First-principles data

formula  space group  system  theory  remark  result
trigonal ScIn2N3  P-3m1  -  MACE-MPA-0 (machine-learned potential)  -  frequency of the lowest Γ-point optical mode (negative values denote imaginary frequencies) 91.64 cm^-1
rhombohedral Ag3AuIn4O8  R-3m  -  PBEsol  -  elastic constant C44 13.68 GPa; highest phonon frequency at q = 0 for the cell used in the calculation 620.2 cm^-1; E_mix (ref. AgInO2 and AuInO2, both R-3m) -9.062 meV atom⁻¹; Poisson's ratio (Voigt–Reuss–Hill average) 0.379; polycrystalline longitudinal sound velocity 4.659 km/s; polycrystalline shear wave velocity 2.060 km/s
P2WO8  P-1  H substituting for O (site 4 of 6), 1 in 32  optB88-vdW  doubtful: differences from other cells or methods may come from unequal k-meshes, smearings or other settings  largest single-site spin moment (m_max) 0.049 Bohr magnetons
trigonal Mg2MnI6  P-31m  -  evGW0@r2SCAN  -  calculated band-gap energy 4.9 eV
trigonal SnSi4C3Ge2  P3m1  neutral antisite silicon on the germanium sublattice (Si_Ge) (site 2 of 2), 30-atom simulation cell, with respect to the elemental phases  rev-vdW-DF2  doubtful: it includes the strain energy of another functional's geometry  ΔE_f -0.4 eV
rhombohedral CdInPSe  R3m  -  HSE06  -  calculated band-gap energy 1.3 eV
tetragonal MgTi2Ni3  P4/mmm  -  optB88-vdW  -  calculated band-gap energy 0.0 eV
orthorhombic Ra2AuO3(010) surface  Immm  film thickness 8.9 Å  r²SCAN  -  electron affinity (EA) 1.4 eV
tetragonal ordered Hg0.5Zn0.5Se  I-42d  copper-for-mercury substitution (Cu_Hg), site fraction 1/10  r²SCAN  -  lattice parameter a 5.909 Å; unit-cell edge length c 11.61 Å; ⟨d_NN⟩ (dopant site, 4-fold coordination) 2.429 Å; change in cell volume per atom -1.905 %
cubic Ti6PdSb  Pm-3  -  PET-OMat-S (machine-learned potential)  -  polycrystalline longitudinal sound velocity 5.581 km/s; polycrystalline shear wave velocity 2.945 km/s; elastic-constant Debye temperature T_D 381.7 K
tetragonal ordered Rb2S0.5Se0.5(101) surface  P4/mmm  film thickness 4.5 Å  r2SCAN+D3(BJ)  -  valence band maximum below the vacuum level 3.0 eV
monoclinic ordered Ge0.5Si0.5O2(010) surface  Pc  film thickness 14.2 Å  HSE06@PBE  -  electron affinity (EA) 4.4 eV
orthorhombic Rb2Ni3S4(110) surface  Fmmm  film thickness 7.5 Å  WC  -  largest single-site spin moment (m_max) 0.582 Bohr magnetons
triclinic ZrSnGeSiO8  P1  -  PBEsol  doubtful: the cell and its end members may not have kept one structure  E_mix (ref. Sn2GeSiO8 and Zr2GeSiO8, both C2) 15.51 meV atom⁻¹
HfNiAuAl  P-3m1  (10-10) surface, 3.7 Å film  PBEsol  -  electronic density of states near the Fermi level (within about 0.2 eV) 0.828 states/eV per atom
tetragonal NiAgIn4  P4/mmm  -  AM05  -  electronic density of states near the Fermi level (within about 0.4 eV) 0.414 states/eV per atom
cubic PtZnIn  F-43m  -  PET-OMAD-S (machine-learned potential)  -  E_form -0.4 eV atom⁻¹
La8CuSn2  P-1  (010) surface, 6.4 Å film  PET-OMAD-S (machine-learned potential)  -  specific surface energy 0.7 J/m2
L12-ordered Fe3Pt  -  nickel-for-iron substitution (Ni_Fe), site fraction 1/24  BEEF-vdW  doubtful  total spin magnetic moment of the cell 64.56 Bohr magnetons
cubic barium yttrium oxide (BaY2O4)  Fd-3m  neutral yttrium interstitial (Y_i), cell size N_atoms = 28  WC  doubtful  total spin magnetic moment of the cell 0.000 Bohr magnetons; largest single-site spin moment (m_max) 0.000 Bohr magnetons
tetragonal ScRh2CoC  P4/mmm  palladium-for-rhodium substitution (Pd_Rh), site fraction 1/12  vdW-DF3-opt2  -  electronic density of states near the Fermi level (within about 0.4 eV) 0.425 states/eV per atom
K5AuI4  I4/mmm  -  PBEsol  -  isotropic shear modulus μ (Hill approximation) 5.97 GPa; Young's modulus (Voigt–Reuss–Hill average) 15.39 GPa; elastic constant C11 19.95 GPa; elastic constant C12 13.36 GPa; elastic constant C13 3.32 GPa
monoclinic ordered Ga2Se0.5S0.5Te2  Cm  -  r2SCANh  doubtful: it includes the strain energy of another functional's geometry  E_mix (ref. Ga2SeTe2 and Ga2STe2, both Imm2) 0.704 meV atom⁻¹
tetragonal ZrTiSi(100) surface  P4/nmm  film thickness 7.5 Å  WC  -  vacuum work function 3.3 eV